{"compound": "hexagonal Cl3FrV", "space_group": "P63/mmc", "method": "r²SCAN+U+rVV10", "3d-projected electron count per V site in the occupied bands": 3.7, "DOS-weighted average of E − E_VBM over occupied V 3d states [eV]": -0.97, "3p-projected electron count per Cl site in the occupied bands": 5.6, "DOS-weighted average of E − E_VBM over occupied Cl 3p states [eV]": -3.51}
{"compound": "monoclinic C6H5Cl2NO", "space_group": "P21/c", "method": "r²SCAN+rVV10", "2p-projected electron count per C site in the occupied bands": 2.5, "DOS-weighted average of E − E_VBM over occupied C 2p states [eV]": -5.56, "1s-projected electron count per H site in the occupied bands": 0.6, "DOS-weighted average of E − E_VBM over occupied H 1s states [eV]": -6.45, "2p-projected electron count per O site in the occupied bands": 4.5, "DOS-weighted average of E − E_VBM over occupied O 2p states [eV]": -4.44}
{"compound": "CaNi5Ge3", "space_group": "P4/mbm", "method": "r²SCAN", "3d-projected electron count per Ni site in the occupied bands": 8.9, "band center ε_3d − EF of occupied Ni states [eV]": -2.08, "4s-projected electron count per Ge site in the occupied bands": 1.5, "band center ε_4s − EF of occupied Ge states [eV]": -9.50, "4p-projected electron count per Ge site in the occupied bands": 3.3, "band center ε_4p − EF of occupied Ge states [eV]": -3.87}
{"compound": "monoclinic Ce2N2NpSe2", "space_group": "C2/m", "method": "r²SCAN", "5f-projected electron count per Np site in the occupied bands": 4.1, "band center ε_5f − EF of occupied Np states [eV]": -1.29, "2p-projected electron count per N site in the occupied bands": 3.7, "band center ε_2p − EF of occupied N states [eV]": -3.45, "4p-projected electron count per Se site in the occupied bands": 4.6, "band center ε_4p − EF of occupied Se states [eV]": -3.56}
{"compound": "rhombohedral BiS2Ti", "space_group": "R-3m", "method": "r²SCAN", "6s-projected electron count per Bi site in the occupied bands": 1.9, "band center ε_6s − EF of occupied Bi states [eV]": -11.00, "6p-projected electron count per Bi site in the occupied bands": 2.8, "band center ε_6p − EF of occupied Bi states [eV]": -3.20, "3d-projected electron count per Ti site in the occupied bands": 2.8, "band center ε_3d − EF of occupied Ti states [eV]": -3.21}
{"compound": "monoclinic CoCu2Y8", "space_group": "C2/m", "method": "r²SCAN", "4d-projected electron count per Y site in the occupied bands": 2.1, "band center ε_4d − EF of occupied Y states [eV]": -1.23, "3d-projected electron count per Co site in the occupied bands": 7.8, "band center ε_3d − EF of occupied Co states [eV]": -1.89, "3d-projected electron count per Cu site in the occupied bands": 9.6, "band center ε_3d − EF of occupied Cu states [eV]": -3.17}
{"compound": "tetragonal AuCa4Rh", "space_group": "P4/mmm", "method": "r²SCAN", "4d-projected electron count per Rh site in the occupied bands": 9.1, "band center ε_4d − EF of occupied Rh states [eV]": -1.68, "5d-projected electron count per Au site in the occupied bands": 9.9, "band center ε_5d − EF of occupied Au states [eV]": -4.98}
{"compound": "tetragonal CrPPd4Pt", "space_group": "P4/mmm", "method": "r²SCAN", "3d-projected electron count per Cr site in the occupied bands": 4.8, "band center ε_3d − EF of occupied Cr states [eV]": -1.56, "4d-projected electron count per Pd site in the occupied bands": 9.2, "band center ε_4d − EF of occupied Pd states [eV]": -3.32, "5d-projected electron count per Pt site in the occupied bands": 9.1, "band center ε_5d − EF of occupied Pt states [eV]": -3.02}
{"compound": "tetragonal SbTbZr", "space_group": "I4/mmm", "method": "r²SCAN+rVV10", "5p-projected electron count per Sb site in the occupied bands": 3.7, "band center ε_5p − EF of occupied Sb states [eV]": -3.22}
{"compound": "Pd5GeSb", "space_group": "P4/mmm", "method": "r²SCAN", "5s-projected electron count per Sb site in the occupied bands": 1.6, "band center ε_5s − EF of occupied Sb states [eV]": -10.13, "5p-projected electron count per Sb site in the occupied bands": 3.2, "band center ε_5p − EF of occupied Sb states [eV]": -4.71}
{"compound": "orthorhombic B2K3LuO6", "space_group": "Pnnm", "method": "r²SCAN", "3p-projected electron count per K site in the occupied bands": 5.9, "DOS-weighted average of E − E_VBM over occupied K 3p states [eV]": -12.34, "5d-projected electron count per Lu site in the occupied bands": 1.3, "DOS-weighted average of E − E_VBM over occupied Lu 5d states [eV]": -3.28, "4f-projected electron count per Lu site in the occupied bands": 14, "DOS-weighted average of E − E_VBM over occupied Lu 4f states [eV]": -2.11}
{"compound": "monoclinic Ca2MnO6Sc", "space_group": "P21/c", "method": "r²SCAN+U", "3d-projected electron count per Mn site in the occupied bands": 4.7, "band center ε_3d − EF of occupied Mn states [eV]": -3.70, "3d-projected electron count per Sc site in the occupied bands": 1.3, "band center ε_3d − EF of occupied Sc states [eV]": -2.47, "2p-projected electron count per O site in the occupied bands": 5.0, "band center ε_2p − EF of occupied O states [eV]": -1.91}
{"compound": "tetragonal CuNi2Zn", "space_group": "P4/mmm", "method": "r²SCAN", "3d-projected electron count per Ni site in the occupied bands": 9.0, "band center ε_3d − EF of occupied Ni states [eV]": -1.45, "3d-projected electron count per Cu site in the occupied bands": 9.8, "band center ε_3d − EF of occupied Cu states [eV]": -2.91, "3d-projected electron count per Zn site in the occupied bands": 10, "band center ε_3d − EF of occupied Zn states [eV]": -7.24}
{"compound": "orthorhombic Ga2InY6", "space_group": "Immm", "method": "r²SCAN", "4d-projected electron count per Y site in the occupied bands": 1.9, "band center ε_4d − EF of occupied Y states [eV]": -1.35, "5s-projected electron count per In site in the occupied bands": 1.2, "band center ε_5s − EF of occupied In states [eV]": -5.71, "5p-projected electron count per In site in the occupied bands": 2.6, "band center ε_5p − EF of occupied In states [eV]": -1.74}
{"compound": "monoclinic Li2NpScSe4", "space_group": "P2/m", "method": "r²SCAN", "3d-projected electron count per Sc site in the occupied bands": 1.6, "6d-projected electron count per Np site in the occupied bands": 2.1, "5f-projected electron count per Np site in the occupied bands": 4.2, "DOS-weighted average of E − E_VBM over occupied Np 5f states [eV]": -0.87, "4p-projected electron count per Se site in the occupied bands": 4.8, "DOS-weighted average of E − E_VBM over occupied Se 4p states [eV]": -3.35}
{"compound": "trigonal palladium(II) hexafluoropalladate(IV)", "space_group": "P321", "method": "r²SCAN", "4d-projected electron count per Pd site in the occupied bands": 7.9, "band center ε_4d − EF of occupied Pd states [eV]": -3.37, "2p-projected electron count per F site in the occupied bands": 5.5, "band center ε_2p − EF of occupied F states [eV]": -4.41}